scalar-relativistic r²SCAN predicts that a neutral Al atom interacting with a neutral W atom in vacuum (lowest state identified, negative values mean the tungsten end is negative) has a dipole moment with the atoms 0.6 Å apart of 3.63 D, a dipole moment with the atoms 0.7 Å apart of 3.75 D, a dipole moment with the atoms 0.8 Å apart of 2.67 D, a dipole moment with the atoms 0.9 Å apart of 1.58 D, a dipole moment with the atoms 1 Å apart of 1.12 D and a dipole moment with the atoms 1.1 Å apart of 2.16 D.

ωB97M-V without VV10//ωB97X-D3(BJ) predicts that gaseous Al(SiMe3)Cl (name: chloro(trimethylsilyl)aluminium) has a molecular dipole moment of 2.61 D.

scalar-relativistic r²SCAN predicts that a neutral Cu atom interacting with a neutral Nb atom in vacuum (lowest state identified, negative values mean the niobium end is negative) has a dipole moment with the atoms 2.2 Å apart of 1.39 D.

scalar-relativistic r²SCAN gives a neutral Mn atom interacting with a neutral Hf atom in vacuum (lowest state identified, negative values mean the hafnium end is negative) a dipole moment with the atoms 0.3 Å apart of -0.07 D, a dipole moment with the atoms 0.35 Å apart of 0.82 D, a dipole moment with the atoms 0.4 Å apart of 0.50 D, a dipole moment with the atoms 0.45 Å apart of -2.47 D, a dipole moment with the atoms 0.5 Å apart of 0.47 D and a dipole moment with the atoms 0.6 Å apart of 1.70 D.